interstitial H in amorphous In-Mg-O with an In/Mg atomic ratio of 5/1, mean over samples by HSE06 + transition-state theory with r²SCAN prefactors (remark: a learned potential made the glass; the activation energy is too high, to judge by measurements on In-Ga-Zn oxides) → log10 of the defect's diffusivity in cm²/s (charge +1, at 100 °C) -18.2, log10 of the defect's diffusivity in cm²/s (charge +1, at 200 °C) -14.7, log10 of the defect's diffusivity in cm²/s (charge +1, at 300 °C) -12.4, log10 of the defect's diffusivity in cm²/s (charge +1, at 400 °C) -10.8
H interstitial in amorphous In-Ga-Mg-O (In:Ga:Mg = 1:1:1), N = 154 atoms, sample 2 by DD-PBE0 + transition-state theory with r²SCAN prefactors (remark: a learned potential made the glass; the activation energy is too high, to judge by measurements on In-Ga-Zn oxides) → log10 of the defect's diffusivity in cm²/s (at 100 °C, Fermi level at the conduction band minimum, with trapping at charge -1) -23.0, log10 of the defect's diffusivity in cm²/s (at 200 °C, Fermi level at the conduction band minimum, with trapping at charge -1) -18.6, log10 of the defect's diffusivity in cm²/s (at 300 °C, Fermi level at the conduction band minimum, with trapping at charge -1) -15.7, log10 of the defect's diffusivity in cm²/s (at 400 °C, Fermi level at the conduction band minimum, with trapping at charge -1) -13.6
interstitial H in amorphous Ga-Zn-O with an Ga/Zn atomic ratio of 1/2, N = 156 atoms, sample 1 by HSE06 (relaxed in HSE06) + transition-state theory with r²SCAN prefactors (remark: a learned potential made the glass; the activation energy is too high, to judge by measurements) → log10 of the defect's diffusivity in cm²/s (at 100 °C, Fermi level at the conduction band minimum, with trapping at charge -1) -17.3, log10 of the defect's diffusivity in cm²/s (at 200 °C, Fermi level at the conduction band minimum, with trapping at charge -1) -13.9, log10 of the defect's diffusivity in cm²/s (at 300 °C, Fermi level at the conduction band minimum, with trapping at charge -1) -11.8, log10 of the defect's diffusivity in cm²/s (at 400 °C, Fermi level at the conduction band minimum, with trapping at charge -1) -10.3
interstitial H in amorphous In-Sn-O with an In/Sn atomic ratio of 9/1, mean over samples by HISS + transition-state theory with r²SCAN prefactors (remark: a learned potential made the glass; the activation energy is too high, to judge by measurements on In-Ga-Zn oxides) → log10 of the defect's diffusivity in cm²/s (charge +1, at 100 °C) -18.2, log10 of the defect's diffusivity in cm²/s (charge +1, at 200 °C) -14.6, log10 of the defect's diffusivity in cm²/s (charge +1, at 300 °C) -12.2, log10 of the defect's diffusivity in cm²/s (charge +1, at 400 °C) -10.6
interstitial H in amorphous Ga-Zn-O with an Ga/Zn atomic ratio of 1/5, N = 150 atoms, sample 5 by r²SCAN + transition-state theory (remark: a learned potential made the glass; the activation energy is too high, to judge by measurements) → log10 of the defect's diffusivity in cm²/s (at 100 °C, Fermi level at the conduction band minimum, with trapping at charge -1) -16.6
H interstitial in amorphous In-Ga-Zn-O (In:Ga:Zn = 1:1:2), N = 162 atoms, sample 6 by HSE06 (relaxed in HSE06) + transition-state theory with r²SCAN prefactors (remark: a learned potential made the glass; the activation energy is too high, to judge by measurements) → log10 of the defect's diffusivity in cm²/s (charge +1, at 100 °C) -16.7, log10 of the defect's diffusivity in cm²/s (charge +1, at 200 °C) -13.6, log10 of the defect's diffusivity in cm²/s (charge +1, at 300 °C) -11.5, log10 of the defect's diffusivity in cm²/s (charge +1, at 400 °C) -10.1
interstitial H in amorphous Ga-Zn-O with an Ga/Zn atomic ratio of 2/1, N = 168 atoms, sample 8 by HISS + transition-state theory with r²SCAN prefactors (remark: a learned potential made the glass; the activation energy is too high, to judge by measurements) → log10 of the defect's diffusivity in cm²/s (at 100 °C, Fermi level at the conduction band minimum, with trapping at charge -1) -28.1, log10 of the defect's diffusivity in cm²/s (at 200 °C, Fermi level at the conduction band minimum, with trapping at charge -1) -22.3, log10 of the defect's diffusivity in cm²/s (at 300 °C, Fermi level at the conduction band minimum, with trapping at charge -1) -18.5, log10 of the defect's diffusivity in cm²/s (at 400 °C, Fermi level at the conduction band minimum, with trapping at charge -1) -15.9
interstitial H in amorphous In-Sn-O with an In/Sn atomic ratio of 5/1, mean over samples by HSE06 + transition-state theory with r²SCAN prefactors (remark: a learned potential made the glass; the activation energy is too high, to judge by measurements on In-Ga-Zn oxides) → log10 of the defect's diffusivity in cm²/s (charge +1, at 100 °C) -19.3, log10 of the defect's diffusivity in cm²/s (charge +1, at 200 °C) -15.6, log10 of the defect's diffusivity in cm²/s (charge +1, at 300 °C) -13.1, log10 of the defect's diffusivity in cm²/s (charge +1, at 400 °C) -11.4
O-vacancy defect in an a-Ga-Zn-O film composition of Ga:Zn = 5:1 (atomic), N = 174 atoms, sample 1 by HISS + transition-state theory with r²SCAN prefactors (remark: a learned potential made the glass; not checked against measurements; corrected for the glass's own relaxation; a lower path may be missing) → log10 of the defect's diffusivity in cm²/s (charge +2, at 100 °C) -29.9, log10 of the defect's diffusivity in cm²/s (charge +2, at 200 °C) -23.9, log10 of the defect's diffusivity in cm²/s (charge +2, at 300 °C) -20.0, log10 of the defect's diffusivity in cm²/s (charge +2, at 400 °C) -17.3
interstitial H in amorphous Ga-Zn-O with an Ga/Zn atomic ratio of 1/1, N = 162 atoms, sample 4 by HSE06 + transition-state theory with r²SCAN prefactors (remark: a learned potential made the glass; the activation energy is too high, to judge by measurements) → log10 of the defect's diffusivity in cm²/s (at 100 °C, Fermi level at the conduction band minimum, with trapping at charge -1) -16.3, log10 of the defect's diffusivity in cm²/s (at 200 °C, Fermi level at the conduction band minimum, with trapping at charge -1) -13.1, log10 of the defect's diffusivity in cm²/s (at 300 °C, Fermi level at the conduction band minimum, with trapping at charge -1) -11.0, log10 of the defect's diffusivity in cm²/s (at 400 °C, Fermi level at the conduction band minimum, with trapping at charge -1) -9.7
interstitial H in amorphous In-Si-O with an In/Si atomic ratio of 5/1, N = 155 atoms, sample 3 by r²SCAN + transition-state theory (remark: a learned potential made the glass; the activation energy is too high, to judge by measurements on In-Ga-Zn oxides) → log10 of the defect's diffusivity in cm²/s (at 400 °C, Fermi level at the conduction band minimum, with trapping at charge -1) -11.9
interstitial H in amorphous In-Zn oxide (In:Zn = 1:3), 153-atom sample no. 3 by r²SCAN + transition-state theory (remark: a learned potential made the glass; the activation energy is too high, to judge by measurements) → log10 of the defect's diffusivity in cm²/s (charge +1, at 100 °C) -19.9